## gas-phase ion-pair formation e⁻ + InMe2(NiPr2) → InMe(NiPr2)⁺ + CH3⁻ + e⁻
ωB97M-V//ωB97X-D3(BJ) results
remark: not checked against measurements
thermochemical threshold energy at 0 K: 8.23 eV

## the gas-phase dissociative ionization e⁻ + BCl2(NH3) → BCl(NH3)⁺ + Cl + 2 e⁻
r2SCAN-D4//ωB97X-D3(BJ) results
remark: not checked against measurements
thermochemical threshold energy at 0 K: 10.93 eV

## dissociative electron capture by gaseous HNC to give NH⁻ and atomic carbon, parent molecule: hydrogen isocyanide
ωB97M-V//ωB97X-D3(BJ) results
remark: not checked against measurements
thermochemical threshold energy at 0 K: 8.82 eV

## the gas-phase dissociative ionization e⁻ + HfCpCl2 → HfCpCl⁺ + Cl + 2 e⁻
B2GP-PLYP-D3(BJ)//ωB97X-D3(BJ) results
remark: not checked against measurements
thermochemical threshold energy at 0 K: 11.75 eV

## gas-phase ion-pair formation e⁻ + SiMe2(SMe) → SiMe(SMe)⁺ + CH3⁻ + e⁻
ωB97M-V//ωB97X-D3(BJ) results
remark: not checked against measurements
thermochemical threshold energy at 0 K: 9.98 eV

## gas-phase dissociative electron attachment e⁻ + SiBr(OMe) → Si(OMe) + Br⁻
ωB97M-V//ωB97X-D3(BJ) results
remark: not checked against measurements
thermochemical threshold energy at 0 K: 0.74 eV

## BH2⁺ + H + 2e⁻ channel in electron ionization of gaseous BH3
ωB97M-V//ωB97X-D3(BJ) results
remark: not checked against measurements
thermochemical threshold energy at 0 K: 12.68 eV

## dissociative electron capture by gaseous ZnH(NH2) to give Zn(NH2)⁻ and atomic hydrogen
PBE0-D3(BJ)//ωB97X-D3(BJ) results
remark: not checked against measurements
thermochemical threshold energy at 0 K: 2.20 eV